clean TiN(100) surface, surface Ti atom (bonded to 5 N, and to O of the adsorbate; 0.1 Å below the adsorbate-free surface's top heavy atom; one of 3 alike) beside intact adsorbed tricarbonyl(2,3-dimethylbutadiene)ruthenium, adsorbed at a surface density of 0.86 × 10¹⁴ per cm² / PBEsol ΔSCF on r²SCAN+rVV10 geometries (remark: its lab check passed, but had no case like this; its calibration, in a metal, may not carry over) / titanium 2p3/2 electron binding energy below the Fermi level after calibration against a single experimental peak: 454.92 eV